Simulation summary

According to r²SCAN on r²SCAN+rVV10 geometries, substitutional La on the Hf site paired with one oxygen vacancy at the head-to-tail 90° (011) domain wall in Pca2₁ Hf0.5Zr0.5O2 (a twin that exchanges b and c, by the operation (a,c,b), cations ordered in planes that alternate along a, charge +1, defect at (0, 0, 0) and (0.25, -0.25, -0.25) of the non-polar parent's cell, 3-fold O site, one defect per 75 Å² of wall) (remark: not checked against measurements; the periodic cell distorts the wall's potential step; uncorrected for its images' field, which can attract the wall) has a magnitude of ΔE between the domains on either side of the wall of 0.001 eV. At the r²SCAN on r²SCAN+rVV10 geometries level, La on the Hf sublattice at the 180° domain boundary on (100) in polar orthorhombic HfO2 (Pca2_1, No. 29) (with the tetragonal pattern kept and the polar layers in register, charge -1, defect at (0.5, 0, 0.5) of the non-polar parent's cell, one defect per 51 Å² of wall) (remark: not checked against measurements; uncorrected for its images' field, which can attract the wall) shows a magnitude of ΔE between the domains on either side of the wall of 0.003 eV. At the r²SCAN+rVV10 level, an associated pair of Mg-on-Ga and Hf-on-Ga defects in wurtzite GaN, located at the 180° domain wall with wall plane (10-10) (the zigzag inversion boundary IDB*, charge 0, defect at (0.333, 0.667, 0) and (-0.333, 0.333, -0.5) of the non-polar parent's cell, one defect per 99 Å² of wall) (remark: not checked against measurements) shows a magnitude of ΔE between the domains on either side of the wall of 0.022 eV. According to HSE06 on r²SCAN+rVV10 geometries, an Y_Hf–V_O pair at the 180° domain wall lying in the (010) plane of the polar o-phase (Pca2₁) of HfO2 (with the tetragonal pattern kept and the polar layers in register, charge +1, defect at (0, 0, 0) and (-0.25, -0.25, 0.25) of the non-polar parent's cell, 3-fold O site, one defect per 53 Å² of wall) (remark: not checked against measurements; uncorrected for its images' field, which can attract the wall) has a magnitude of ΔE between the domains on either side of the wall of 0.072 eV. At the HSE06 on r²SCAN+rVV10 geometries level, Y_Al substitutional defect at the 180° DW on (21-30) in wz-AlN (an IDB* with a kink every 2½ cells, whose step moves those kinks, at -2% biaxial strain across the polar axis, charge 0, one defect per 81 Å² of wall) (remark: not checked against measurements) shows a magnitude of ΔE between the domains on either side of the wall of 0.000 eV. According to PBEsol on r²SCAN+rVV10 geometries, N on the O sublattice at the 180° domain boundary on (100) in polar orthorhombic Hf0.5Zr0.5O2 (Pca2_1, No. 29) (with the tetragonal pattern kept and the polar layers in register, cations ordered in planes that alternate along c, charge -1, defect at (0.25, 0.75, 0.25) of the non-polar parent's cell, 3-fold O site, one defect per 51 Å² of wall) (remark: not checked against measurements; uncorrected for its images' field, which can attract the wall) has a magnitude of ΔE between the domains on either side of the wall of 0.031 eV. At the r²SCAN on r²SCAN+rVV10 geometries level, a missing O atom at the (010) 180° domain wall of ferroelectric orthorhombic HfO2 (space group Pca2₁) (with the tetragonal pattern kept and the polar layers in register, charge +2, defect at (0.25, 0.25, 0.25) of the non-polar parent's cell, 4-fold O site, one defect per 53 Å² of wall) (remark: not checked against measurements; uncorrected for its images' field, which can attract the wall) shows a magnitude of ΔE between the domains on either side of the wall of 0.001 eV. According to LDA on r²SCAN+rVV10 geometries, an Y_Zr–V_O pair at the 180° domain wall lying in the (010) plane of the polar o-phase (Pca2₁) of ZrO2 (with the tetragonal pattern kept and the polar layers in register, charge +1, defect at (0, 0, 0) and (0.25, -0.25, 0.25) of the non-polar parent's cell, 3-fold O site, one defect per 54 Å² of wall) (remark: not checked against measurements; the defect's form is only metastable; uncorrected for its images' field, which can attract the wall) has a magnitude of ΔE between the domains on either side of the wall of 0.091 eV. At the HSE06 on r²SCAN+rVV10 geometries level, Al in place of Hf at the 180° domain wall on (010) in polar orthorhombic (Pca21) Hf0.5Zr0.5O2 (with the tetragonal pattern kept and the polar layers in register, cations ordered in planes that alternate along c, at -2% biaxial strain across the polar axis, charge -1, defect at (0, 0, 0) of the non-polar parent's cell, one defect per 53 Å² of wall) (remark: not checked against measurements; the periodic cell distorts the wall's potential step; uncorrected for its images' field, which can attract the wall) shows a magnitude of ΔE between the domains on either side of the wall of 0.021 eV. According to r²SCAN+rVV10, a missing O atom at the (100) 180° domain wall of ferroelectric orthorhombic Hf0.5Zr0.5O2 (space group Pca2₁) (with the tetragonal pattern reversed and the polar layers in register, cations ordered in planes that alternate along c, charge 0, defect at (0.25, 0.75, 0.25) of the non-polar parent's cell, 3-fold O site, one defect per 51 Å² of wall) (remark: not checked against measurements; the two domains differ here, though by symmetry they shouldn't) has a magnitude of ΔE between the domains on either side of the wall of 0.055 eV. At the HSE06 on r²SCAN+rVV10 geometries level, Mg in place of Al at the 180° domain wall on (21-30) in wurtzite AlN (an IDB* with a kink every 2½ cells, whose step moves those kinks, at -2% biaxial strain across the polar axis, charge -1, one defect per 81 Å² of wall) (remark: not checked against measurements; uncorrected for its images' field, which can attract the wall) shows a magnitude of ΔE between the domains on either side of the wall of 0.000 eV. According to LDA on r²SCAN+rVV10 geometries, cerium substituted for hafnium at the head-to-tail 90° domain wall on the (011) plane of HfO2 (space group Pca2_1) (a twin that exchanges b and c, by the operation (a,c,b), charge 0, defect at (0, 0, 0) of the non-polar parent's cell, one defect per 74 Å² of wall) (remark: not checked against measurements) has a magnitude of ΔE between the domains on either side of the wall of 0.002 eV.